First-principles data

## SiP<sub>2</sub>O<sub>6</sub>F<sub>2</sub> (space group P-3), (0001) biaxial strain, ε = +0.75%
MACE-MPA-0+D3(BJ) (machine-learned potential) results
E<sub>strained</sub> − E<sub>unstrained</sub>: 0.534 meV per atom
⟨σ<sub>∥</sub>⟩ (tension positive): 0.913 GPa

## Mg<sub>5</sub>NiIn (space group P4/mmm), (001) biaxial strain, ε = +0.75%
PET-OMat-S (machine-learned potential) results
E<sub>strained</sub> − E<sub>unstrained</sub>: 0.475 meV per atom
⟨σ<sub>∥</sub>⟩ (tension positive): 0.484 GPa